Q: What does r²SCAN+rVV10 give for substitutional Y on the Hf site in freestanding 1T-HfS2 monolayer?
A: The most stable charge with Fermi level in mid gap is -1 e.

Q: What does r²SCAN+rVV10 give for V_W in free-standing monolayer 2H-WS2?
A: The most stable charge with Fermi level in mid gap is 0.00 e.

Q: What does dielectric-dependent range-separated hybrid r²SCAN give for Ti on Mo's site beside O on S's site in free-standing monolayer 2H-MoS2?
A: The most stable charge with Fermi level in mid gap is -1 e, the highest stable charge is 1 e and the lowest stable charge is -2 e.

Task: estimate the DFT-HSE06 result for titanium atom replacing tungsten next to a missing selenium atom in a free-standing 2H-WSe2 monolayer.
Answer: most stable charge with Fermi level in mid gap -1 e, highest stable charge 0.00 e and lowest stable charge -2 e